1. Nb3V4Sn2 [P-3m1]: r2SCAN plasma frequency 1.50 eV, rms Fermi velocity 1.85 ×10⁵ m/s, resistivity times mean free path 42.6 ×10⁻¹⁶ Ω m², lowest plasma frequency 1.28 eV, highest plasma frequency 1.60 eV, resistivity times mean free path along best axis 38.9 ×10⁻¹⁶ Ω m²
2. trigonal BaSiTeO6 [P312, no. 149]: r2SCAN distance to the next valence band 0.05 eV
3. C13H9Cu2IN4 [P21/m]: r2SCAN with spin–orbit coupling valence spin splitting 0.00 meV, valence spin splitting coefficient α 0.00 eV Å, conduction spin splitting 0.00 meV, conduction spin splitting coefficient α 0.00 eV Å
4. trigonal Pr2TeS2 [P-3m1, no. 164]: r2SCAN+rVV10 shifted to the HSE06 gap refractive index at long wavelengths 2.62, electronic permittivity 6.86, refractive index at 589 nm 2.84, birefringence at long wavelengths 0.045, birefringence at 589 nm 0.069, onset of direct absorption at 1 per μm 2.88 eV
5. monoclinic NiTe2Se2 [C2/m, no. 12]: r2SCAN+rVV10 states at Fermi level with spin-orbit coupling 0.43 per eV per atom
6. Zr3Cu4Si4 [Immm]: r2SCAN electrons per atom (filled shells, Zr 4d) 3.3, band centre from the Fermi level (filled shells, Zr 4d) -2.81 eV, electrons per atom (filled shells, Cu 3d) 9.7, band centre from the Fermi level (filled shells, Cu 3d) -4.22 eV, electrons per atom (filled shells, Si 3p) 3.2, band centre from the Fermi level (filled shells, Si 3p) -3.96 eV
7. cotunnite-type BaBr2: r2SCAN+rVV10 electrons per atom (filled shells, Ba 5p) 6.0, band centre from the valence band top (filled shells, Ba 5p) -11.18 eV, electrons per atom (filled shells, Br 4p) 5.8, band centre from the valence band top (filled shells, Br 4p) -1.13 eV
8. Y3CuS [Pnma]: r2SCAN nearest neighbours (Y–S) 2.72 Å, nearest neighbours (Y–Cu) 2.86 Å